First-principles data

crystal  space group  system  functional  remark  result
exit-channel complex of the gas-phase SnCl2 + AlI3 → SnClI + AlClI2 ligand exchange  -  singlet state  ωB97X-D3(BJ)  -  distance between the Sn and Cl atoms whose bond is broken in the reaction 5.18 Å; Mayer bond order of the reaction's scissile Sn–Cl bond 0.00; distance between the Al and I atoms whose bond is broken in the reaction 4.37 Å; Mayer bond order of the reaction's scissile Al–I bond 0.00; Sn-I bond distance (bond that forms during the reaction) 2.67 Å; Sn-I Mayer bond order (bond formed by the reaction) 1.14
AsH3 on clean Pd(111)  -  molecular adsorption, coverage 0.95 nm⁻²  vdW-DF2  the same calculation in r2SCAN+rVV10 missed its lab check; at best metastable, as a reacted form is lower in r2SCAN+rVV10  adsorbate binding energy E_b (more negative = stronger binding) -0.74 eV
monoclinic hafnium dioxide  -  iridium substituting for hafnium (Ir_Hf), charge -2, spin 1/2, about C1 symmetry, nucleus: Ir with 4 O at 1.93 to 2.08 Å and 1 Hf at 2.85 Å, part of the defect and with the most spin  HSE06  this charge is never the stable one  integrated spin magnetization in the atom's Voronoi volume 0.827 electrons; s-orbital spin population in the atom's PAW sphere 0.072 electrons; p-orbital spin population in the atom's PAW sphere 0.005 electrons; d-projected spin magnetization within the atom's PAW sphere 0.788 electrons
cubic strontium titanium oxide  -  cadmium substituting for strontium (Cd_Sr)  DD-RSH-CAM  the carriers may be the host's own; a charge may not be stable  q_max (stable charge states) 2 e
clean (101) face of TiO2 in the anatase structure  -  intact adsorbed XeF2, adsorption density 0.86 nm⁻²  r²SCAN on r²SCAN+rVV10 geometries  at best metastable, as a reacted form is lower  vacuum-level shift upon adsorption (vs. the adsorbate-free surface) -0.44 eV
Ag(111) (clean surface)  -  Mo atom (in ClMoO2; bonded to 2 O and Cl, and to Ag of the surface) of the adsorbed product of the step MoO2Cl2 → MoO2Cl* + Cl*, adsorption density 0.87 nm⁻²  PBEsol ΔSCF on r²SCAN+rVV10 geometries  not checked against measurements; the product may have lower forms; less sure for a transition metal in a compound  vacuum-referenced Mo 3d5/2 binding-energy shift (work function of the adsorbate-free surface added) vs. gas-phase MoO2Cl2 (Mo bonded to 2 O and 2 Cl) -5.04 eV
aqueous cleavage of the Si-O bond of Si(OH)3-OAs(OH)2 (a cluster model of arsenic-doped oxide) by water (helped by NH3)  -  associative attack at 1 molar etchant, with 3 more water molecules included explicitly  ωB97M-V/C-PCM//B3LYP-D4  this method missed its lab check; the change with temperature is unreliable  log₁₀(k_TST/s⁻¹) per bond (80 °C, [etchant] = 1 M) 2.9
tungsten (W)  Im-3m, #229  atomic F_ads on the (110) face, stepped (5 4 -1) surface without reconstruction, 11.6 Å terraces, step edges parallel to [1-11], one F for every 8.2 Å of step, at the terrace center and 2-fold coordinated by terrace W  PBEsol  converged only to about 0.04 eV  change in work function (Φ − Φ_clean) 0.03 eV
cubic yttrium(III) oxide  -  antimony substituting for yttrium (Sb_Y), Y site in a shell of 6 O, mean radius 2.28 Å, charge states 0 and -1 with net moments of 0 μB and 1 μB respectively, the 0 state being metastable  r2SCAN  one charge is never the lowest (negative U); one vibration describes it poorly; the host also self-traps holes; from an extrapolated curve; such barriers missed their lab check, and real ones can be far lower  Marcus barrier for hole capture in charge state -1 0.50 eV
hafnium mononitride (HfN)  Fm-3m, #225  indium hopping between interstitial positions  RPBE on r²SCAN geometries  not checked against measurements  3D migration barrier 3.06 eV; highest saddle-point energy along the In diffusion path relative to bulk In 15.57 eV; energy cost of the true interstitial over the most stable form, where it replaces a host atom on its site 2.70 eV; E_m for the direct interstitial mechanism, solute never residing on a host site 0.37 eV
normal-density amorphous SiO2 prepared by bond switching with a single La interstitial  -  Fermi level in the centre of the gap  DD-PBE0 on r²SCAN geometries  not checked against measurements; the glass is a bond-switching model  thermodynamically stable charge state 2 e
reaction ZrI4* + Al* → ZrI3* + AlI* on Al-terminated D023-ZrAl3(110)  -  -  harmonic transition-state theory on r²SCAN+rVV10//rev-vdW-DF2  the same calculation in rev-vdW-DF2 missed its lab check on barriers; the saddle is only one stage's, and another may be higher; DFT didn't follow the whole path  log10 of the forward rate constant in s⁻¹ at 200 °C, per site at unit coverages 5.2; log10 of the forward rate constant in s⁻¹ at 300 °C, per site at unit coverages 6.6; log10 of the forward rate constant in s⁻¹ at 400 °C, per site at unit coverages 7.5; log10 of the reverse rate constant in s⁻¹ at 300 °C, per site at unit coverages 10.3